NaCuHg (space group P-6m2, No. 187) by DFT (PBE) -> density ρ 7.367 g/cm³, mean nearest-neighbour distance 2.851 Å, cell parameter a 4.643 Å, unit-cell edge length c 3.466 Å, mean Cu-site bond distance (CN = 3) 2.681 Å
Sr2ZrRuO6 (space group C2/m, No. 12), uniaxial strain ∥ [100]: +3%, transverse dimensions constant by DFT (PBEsol) -> net magnetization 0.20 μB/atom
VSiC2 (space group P3m1, No. 156) by DFT (PBE) -> wavenumber of the lowest-lying optical phonon at the Brillouin zone centre (negative if imaginary) 107.7 cm^-1
Pb2SiC2 (space group R3m, No. 160) by DFT-LDA -> formation enthalpy 1.34 eV per atom
PbSi5N8 (space group R-3m, No. 166) by MACE-MPA-0+D3(BJ) (machine-learned potential) -> bulk modulus 247 GPa
Sc2O2Se (space group I-4m2, No. 119) by SevenNet-0 (machine-learned potential) -> formation enthalpy -2.80 eV per atom
ordered Sc0.25Al0.75N (space group Pm-3m, No. 221), +1% axial strain in the [110] direction by DFT (PBE) -> atomic volume 9.4 A^3/atom
WTeSe, sheet by DFT-LDA -> wavenumber of the lowest-lying optical phonon at the Brillouin zone centre (negative if imaginary) 142.1 cm^-1
HfNiSi (space group F-43m, No. 216), -0.75% biaxial strain parallel to (001) by PW91 -> ΔE vs. the undeformed cell 1.709 meV atom⁻¹, average in-plane normal stress (+ tensile, − compressive) -2.282 GPa
Ge4Si3C3 (space group R3m, No. 160), under 1.5 GPa pressure by DFT (PBEsol) -> calculated energy band gap 0.00 eV
TiV (space group Cmmm, No. 65), with the lattice vectors of TiNb by DFT (PBEsol) -> net magnetization 0.05 μB/atom
Sc5AlN6 (space group C2/m), -2% biaxial strain in the (001) plane by SevenNet-0 (machine-learned potential) -> ΔE vs. the undeformed cell 11.04 meV atom⁻¹, average in-plane normal stress (+ tensile, − compressive) -8.354 GPa